a shorted parallel-plate capacitor made of (0001)-oriented WZ AlN and (100)-oriented, oxygen-terminated IrO2 electrodes (8 cation planes thick, rutile IrO2 strained to fit the film, single domain, at the interface that the polarization points away from) was studied in r²SCAN+rVV10 (remark: not checked against measurements; an electrode reconstructed; an interface reacted), where its 2D density of N(film)···Ir(electrode) close contacts equals 10.8 per nm², its length of the shortest contact between nitrogen in the film and iridium in the electrode equals 1.83 angstrom, its interatomic distance averaged over N(film)···Ir(electrode) contacts equals 2.03 angstrom, its 2D density of Al(film)···Ir(electrode) close contacts equals 8.4 per nm², its length of the shortest contact between aluminum in the film and iridium in the electrode equals 2.74 angstrom and its interatomic distance averaged over Al(film)···Ir(electrode) contacts equals 3.00 angstrom.